DFT results

CeIr2Si (I41/amd), (101) surface, ending in Ce over Ir, Si, Ir and Ce
functional: r²SCAN
surface energy: 1.91 J/m^2